DFT results

According to HSE06 on r²SCAN geometries, an O atom (bonded to 3 Ga; 2.94 Å from the defect) at interstitial H (charge -1; as a hydroxyl; nearest metals Ga at 2.4 Å, Ga at 2.5 Å, Ga at 2.7 Å, Ga at 2.9 Å and Ga at 3.2 Å) in amorphous Ga₂O₃ (remark: such values missed their lab check; a learned potential made the glass; metals trap two of the electrons; includes a lasting rearrangement of the glass) has a quadrupole coupling C_Q of ¹⁷O of 6.39 MHz. According to DD-PBE0 + transition-state theory with r²SCAN prefactors, a-Sn-Zn-O (Sn:Zn = 1:2) containing an H_i defect (154-atom sample no. 1) (remark: a learned potential made the glass; the activation energy is too high, to judge by measurements on In-Ga-Zn oxides) has an activation energy of the defect's diffusivity (charge +1, 100 to 400 °C) of 1.12 eV and a log10 of the diffusivity's Arrhenius prefactor in cm²/s (charge +1, 100 to 400 °C) of -3.3. According to r²SCAN on HSE06 geometries, a Rh_Ti center in rutile titania in P4₂/mnm, #136 (charge +1, spin 1, about Cs symmetry, nucleus: O with 3 Ti at 1.93 to 1.97 Å, 4.02 Å from the atom with the most spin, mean of 4 alike) has a quadrupole coupling eQVzz/h of ¹⁷O of 1.36 MHz and a net spin on the atom (in its Voronoi cell) of 0.010 electrons. According to B3LYP-D4/C-PCM, the Si-N cleavage reaction in the SiN_x wet etch by aqueous H₃PO₄ (model cluster Si(NH₂)₂(OH)-NHSiH₃) (2 further explicit waters, etchant at 1 mol/L, associative path) (remark: this method missed its lab check; probably overstates the barrier, as another protonated group would leave first; another path, with a much lower barrier, may be taken instead; ωB97M-V's Si-N barriers are far below those from measured etch rates) has a Gibbs energy rise at 25 °C (between the two points that set ωB97M-V's barrier) of 58.7 kJ/mol.